Calculated properties

Crystal & Symmetry & Case & Theory & Remark & Result \\
\hline
Sb_W substitutional defect in amorphous W50Si20N30 & - & site average & r²SCAN & not checked against measurements; a learned potential made the glass; some hops differ from the host atom's; only 1 site gave a value; sites were chosen for an easy hop of the host's atom & E_b(solute–V_W), neighbouring pair, positive for attraction 0.66 eV; vacancy-hop activation energy relative to W self-diffusion (migration barrier difference minus binding energy) -1.61 eV \\
ionization equilibrium [Sc(C2H6O7P2)(H2O)5]⁺ ⇌ H⁺ + [Sc(C2H5O7P2)(H2O)4] + H2O in aqueous media & - & ligand, in any protonation state: 1-hydroxyethane-1,1-diphosphonate & ωB97M-V/SMD//B3LYP-D4 with no outer waters and a literature proton hydration energy & this method missed its lab check; the method's mean absolute error on like measurements is 4.1 log units & acidity constant pK_a at 25 °C -0.9; standard reaction free energy ΔG° at 25 °C -5.1 kJ/mol \\
hydroxylated α-Al2O3(0001), with 15.3 bridging OH per nm² & - & band of the bend of OH bonded to two Al (the highest in wavenumber of 4 such; one mode per cell) at the reacting site after the step O-H* + MoCl5 → O-MoCl4* + HCl, 1.4 nm² cell & PBEsol & such values missed their lab check in r2SCAN+rVV10; the product may have lower forms & band position (harmonic approximation) 954 cm^-1 \\
S on Si's site with added H near the interface of HfO2/SiO2 on Si0.75Ge0.25(001) strained to Si & - & 2.5 Å into the Si0.75Ge0.25 from interface 1, the upper (001) face of Si0.75Ge0.25 against SiO2 & HSE06 & one site in one model; this method missed its lab check & isotropic part of the 29Si hyperfine tensor at the atom with the largest spin, charge state 0 -367.4 MHz \\
the reaction Ir(hfac)(CO)2(g) + 3 O3(g) + 9/2 H2(g) → Ir(s) + CF3CHO(g) + CO2(g) + 3 CO(g) + 3 O2(g) + CH4(g) + H2O(g) + 3 HF(g) & - & hfac: hexafluoroacetylacetonate & rev-vdW-DF2 & this method missed its lab check, putting depositions too far uphill & ZPE-uncorrected reaction energy (electronic energies only) -10.34 eV; thermodynamic driving force as ΔG of reaction at 200 °C, each gas at 1 bar -13.71 eV; thermodynamic driving force as ΔG of reaction at 300 °C, each gas at 1 bar -14.50 eV; thermodynamic driving force as ΔG of reaction at 400 °C, each gas at 1 bar -15.27 eV \\
alpha-quartz SiO2 & P3221 & As on Si's site next to C on O's site, net spin 2 μB at charge +3 and 1 μB at charge +2, in a metastable form at charge +2 & DD-r²SCAN & it has rearranged away from the named sites; one charge is never the lowest (negative U); the same atoms are lower as another defect; the spin is unsure; the pair isn't bound at some charges; an unsure charge correction; such values missed their lab check & full width at half maximum of the emission band at 0 K for electron capture at charge +3 0.67 eV; FWHM at 0 K of the luminescence from hole capture by a centre of charge +2 0.61 eV \\
gas-phase dissociative ionization e⁻ + Co(CO)2(NO)(SMe2) → Co(CO)(NO)(SMe2) + CO⁺ + 2 e⁻ & - & - & B2GP-PLYP-D3(BJ)//ωB97X-D3(BJ) & not checked against measurements & thermodynamic threshold energy at 0 K 15.42 eV \\
gaseous Rh(acac)3 & - & name: tris(acetylacetonato)rhodium & G0W0@ωB97X-D3(BJ)//ωB97X-D3(BJ) & not checked against measurements & binding energy of the occupied level numbered 25 from the HOMO, degenerate sets counted once 24.3 eV; binding energy of the occupied level numbered 26 from the HOMO, degenerate sets counted once 31.2 eV \\
InGaZnO4 (amorphous) & - & O atom (bonded to 2 In, 1 Ga and 1 Zn; 3.88 Å from the defect) at an O vacancy with one H 2.2 Å away (charge -1; as H on metal; the missing O was bonded to 1 In, 1 Ga and 1 Zn; the metals nearest to the vacant site are In at 1.6 Å, Ga at 1.7 Å, Zn at 2.5 Å, Zn at 2.7 Å and Ga at 3.7 Å) & HSE06 on r²SCAN geometries & such values missed their lab check; a learned potential made the glass; metals trap two of the electrons, and in HSE06 such forms are almost never as stable as charge +1 & ¹⁷O QCC (C_Q) -3.61 MHz \\
baddeleyite (zirconium(IV) oxide) & - & silicon at the zirconium position paired with nitrogen at the oxygen position, charge +2, spin 1/2, on the O site with 3 Zr at a mean 2.09 Å, about C1 symmetry, nucleus: Zr with 7 O at 2.04 to 2.33 Å, 4.4 Å from the atom with the most spin & r²SCAN on HSE06 geometries & - & quadrupolar coupling constant of ⁹¹Zr -33.6 MHz; net spin within the atom's Voronoi cell 0.004 electrons \\
4H-carborundum & - & gold interstitial, 4H polytype, charge +2, spin 1/2, about Cs symmetry, nucleus: Si with 4 C at 1.83 to 1.90 Å, 1.83 Å from the atom with the most spin & DD-PBE0 on HSE06 geometries & - & net spin within the atom's Voronoi cell 0.011 electrons \\
the reaction Al(CH3CH(CH2)CH3)3* → Al(CH3CH(CH2)CH3)2* + CH3CH(CH2)CH3* on Al/Sc-terminated Al3Sc(111) precovered with 10.3 Sc per nm² & - & 2.03 nm² cell & harmonic transition-state theory on rev-vdW-DF2 & this method missed its lab check on clean surfaces' barriers; the surface itself rearranges; no saddle was found on the path; may be too fast, as any rise to the separated fragments isn't counted & log10(k_f/s⁻¹) at 200 °C 10.9; log10(k_f/s⁻¹) at 300 °C 11.5; log10(k_f/s⁻¹) at 400 °C 12.0; log₁₀ of the surface reaction probability per collision from the gas phase at 300 °C 0.0 \\